Calculated properties

compound & symmetry & theory & rms displacement along one axis at 0 K (Cu) [Å] & rms displacement along one axis at 0 K (Ge) [Å] & rms displacement along one axis at 0 K (As) [Å] & rms displacement along one axis at 0 K (P) [Å] \\
\hline
Cu$_2$Ge$_2$AsP$_3$ & C2 & r²SCAN & 0.046 & 0.042 & 0.042 & 0.050 \\